DFT results

* (101) surface of α-cristobalite SiO₂ with a single-silanol density of 4.9 nm⁻², C atom (in C13H17HfO4; bonded to O and 3 C) of the adsorbed product of the step O-Hf(MeCp)2(OMe)* + O3 → O-Hf(MeCp)(OMe)(MeCpO3)* (earlier: Hf(MeCp)2Me(OMe) binds at O-H and loses Me as CH4), surface coverage 0.61 nm⁻²: PBEsol ΔSCF on r2SCAN+rVV10 geometries (remark: not checked against measurements; the product may have lower forms) core-level C 1s binding-energy shift (relative to C bonded to 3 C and Hf in gaseous Hf(MeCp)2Me(OMe)) 2.06 eV
* clean Co(0001), C atom (in C4H4S; bonded to H and 2 C, and to Co of the surface; C-C 1.43 to 1.45 Å, C-surface Co 2.30 Å) of reacted thiophene (rearranged), surface coverage 1.19 nm⁻²: r2SCAN ΔSCF on r2SCAN+rVV10 geometries (remark: not checked against measurements; other products may be lower) core-level C 1s binding-energy shift (relative to C bonded to H and 2 C in gaseous thiophene, after adding the adsorbate-free surface's work function) -0.91 eV, initial-state part of the C 1s shift (relative to C bonded to H and 2 C in gaseous thiophene, after adding the adsorbate-free surface's work function) 2.21 eV, final-state (screening) part of the C 1s shift (relative to C bonded to H and 2 C in gaseous thiophene, after adding the adsorbate-free surface's work function) -3.12 eV
* clean W(110), C atom (in C3H7Si; bonded to 2 H and 2 C) of reacted Si(nPr)Cl3 (split into C3H7Si (on W) and 3 × Cl (on W)), surface coverage 0.88 nm⁻²: PBEsol ΔSCF on r2SCAN+rVV10 geometries (remark: not checked against measurements; other products may be lower; a charge-transfer final state, so the main line may lie higher) core-level C 1s binding-energy shift (relative to C bonded to 2 H and 2 C in gaseous Si(nPr)Cl3, after adding the adsorbate-free surface's work function) -1.28 eV
* Mo(110) with one threefold-site O atom per two top-layer Mo atoms (2×1 periodicity), C atom (bonded to O and Ru, and to 2 Mo of the surface) of intact adsorbed tricarbonyl(2,3-dimethylbutadiene)ruthenium, surface coverage 0.89 nm⁻²: r2SCAN ΔSCF on r2SCAN+rVV10 geometries (remark: not checked against measurements; at best metastable, as a reacted form is lower) C 1s XPS chemical shift vs. C bonded to O and Ru in the free Ru(dmbd)(CO)₃ molecule, corrected by adding the bare surface's work function -3.23 eV, initial-state part of the C 1s shift (relative to C bonded to O and Ru in gaseous Ru(dmbd)(CO)3, after adding the adsorbate-free surface's work function) 0.13 eV, final-state (screening) part of the C 1s shift (relative to C bonded to O and Ru in gaseous Ru(dmbd)(CO)3, after adding the adsorbate-free surface's work function) -3.36 eV
* OH-terminated m-HfO₂(1̄11) (terminal OH: 2.3 nm⁻², bridging OH: 2.3 nm⁻²), C atom (in C7H12HfNO; bonded to 3 H and N; one of 2 alike) of the adsorbed product of the step O-Hf(C5H5)(NMe2)2* + H2O → O-Hf(C5H5)(NMe2)(OH)* + HNMe2 (earlier: HfCp(NMe2)3 binds at O-H and loses NMe2 as HNMe2), surface coverage 0.76 nm⁻²: r2SCAN ΔSCF on r2SCAN+rVV10 geometries (remark: not checked against measurements; the product may have lower forms) BE(C 1s) − BE(C 1s of C bound to 3 H and one N in gas-phase HfCp(NMe2)3) -0.60 eV, ΔBE_initial(C 1s) vs. C bonded to 3 H and N in HfCp(NMe2)3(g) 0.57 eV, final-state term of ΔEB(C 1s) relative to C bonded to 3 H and N in gaseous Hf(C5H5)(NMe2)3 -1.17 eV
* clean Rh(111), C atom (in CO; bonded to O, and to 3 Rh of the surface; one of 2 alike) of reacted Mo(CO)6 (split into C4MoO4 (on Rh) and 2 × CO (on Rh)), surface coverage 1.01 nm⁻²: RPBE ΔSCF on r2SCAN+rVV10 geometries (remark: not checked against measurements; other products may be lower) C 1s core-level shift (work function of the adsorbate-free surface added) with respect to C bound to O and Mo in gaseous molybdenum hexacarbonyl -2.90 eV
* Ru(0001)-(1×1)-H with H in all fcc hollows, C atom (bonded to H, C and N; one of 2 alike) of intact adsorbed 1,3-dimethylimidazol-2-ylidene, surface coverage 0.99 nm⁻²: PBEsol ΔSCF on r2SCAN+rVV10 geometries (remark: not checked against measurements; at best metastable, as a reacted form is lower; the hole is probably overscreened in this small cell; a charge-transfer final state, so the main line may lie higher) core-level C 1s binding-energy shift (relative to C bonded to H, C and N in gaseous IMe, after adding the adsorbate-free surface's work function) 0.00 eV
* bare RuAl(110), C atom (bonded to H, 2 C and Ru, and to Ru of the surface; one of 2 alike) of intact adsorbed (benzene)(1,3-cyclohexadiene)ruthenium, coverage 1.00 per nm²: PBEsol ΔSCF on r2SCAN+rVV10 geometries (remark: not checked against measurements; partly dissociated, with a bond stretched by over 18%; at best metastable, as a reacted form is lower) core-level C 1s binding-energy shift (relative to C bonded to H, 2 C and Ru in gaseous Ru(C6H6)(chd), 1.42, 1.43 and 2.13 Å from its heavy neighbours, after adding the adsorbate-free surface's work function) 0.06 eV